Computed values

an O vacancy with added 2 H near the interface of SiO2 on Si0.75Ge0.25(110) strained to Si (0.3 Å deep in a-SiO₂, measured from interface 1) was studied in HISS (remark: one site in one model; one charge is only metastable; the passivant doesn't stay bonded at the defect; the same calculation in HSE06 missed its lab check), where its transition level above valence band of Si0.75Ge0.25 (+2/0) equals -1.20 eV and its transition level above valence band of Si0.75Ge0.25 (+1/0) equals -3.10 eV. Within DFT (r2SCAN), N on Si's site near the interface of pseudomorphic Si0.75Ge0.25 on Si(001) (depth 0.3 Å in Si (interface 1), site coordinated by 4 Si) (remark: one site in one model; the same calculation in HSE06 missed its lab check) is found to have a transition level above valence band of Si0.75Ge0.25 (0/-1) of 0.40 eV.